| compound | functional | surface formation energy [J m⁻²] |
|---|---|---|
| orthorhombic Sr2Ge (1 0 0) surface | DFT (r2SCAN) | 0.61 |